Crystal  Symmetry  System  Method  E_strained − E_unstrained [meV atom⁻¹]  Mean in-plane stress σ∥ (positive = tensile) [GPa]
zinc-blende ZnS  No. 216  (110) in-plane biaxial strain of -0.8%  Stillinger-Weber (force field)  0.799  -0.834